DFT results

Crystal; Space group; System; Method; Remark; Result
MgO; Fm-3m; C on Mg's site, with the pure elements as reservoirs; HSE; not checked against measurements; "formation energy ΔEf with the Fermi level at the center of the bandgap 8.84 eV; lowest-formation-energy charge state at midgap 1 e; defect formation energy of the +2 charge state for EF at the valence band edge 2.42 eV; defect formation energy of the +1 charge state for EF at the valence band edge 5.57 eV; defect formation energy of the 0 charge state for EF at the valence band edge 9.69 eV; defect formation energy of the -2 charge state for EF at the valence band edge 19.23 eV"
gas-phase dissociative ionization e⁻ + Al(EtCp)Me2 → AlMe2⁺ + EtCp + 2 e⁻; -; -; B2GP-PLYP-D3(BJ)//ωB97X-D3(BJ); not checked against measurements; minimum energy thermochemically required for the reaction at 0 K 9.45 eV